Computed values

When the (100) facet of FeRhCo₂ in I-4m2, No. 119 (film 3.6 angstroms in thickness) is calculated with PBEsol, the density of states N(E) averaged over approximately E_F ± 0.2 eV is 1.405 states/eV per atom, the spin polarisation near the Fermi level is -63.32 % and the maximum atom-resolved spin moment is 3.021 μB.

When AlB2-type ZrB₂ is calculated with HSE06, the density of states N(E) averaged over approximately E_F ± 0.2 eV is 0.096 states/eV per atom.